Calculated properties

## shorted FeCAP made of (001)-oriented Pca21 Hf0.5Zr0.5O2 and W(110) electrodes, 8 cation planes thick, ordered alloy, bcc W strained to fit the film, abrupt single-domain model, polarization counted from cubic fluorite, with 1/2 H added for each outermost cation at its top interface, polarized away from the top interface
PBEsol on r2SCAN+rVV10 geometries results
remark: not checked against measurements
electric field across the film thickness (negative when opposing the polarisation): 0.3 MV/cm

## shorted FeCAP made of (111)-oriented Pca21 Hf0.5Zr0.5O2 and Ru(0001) electrodes, 6 cation planes thick, ordered alloy, hcp Ru strained to fit the film, abrupt single-domain model, polarization counted from cubic fluorite, with 1/2 H added for each outermost cation at its top interface, polarized toward the top interface
RPBE on r2SCAN+rVV10 geometries results
remark: not checked against measurements
electric field across the film thickness (negative when opposing the polarisation): 0.6 MV/cm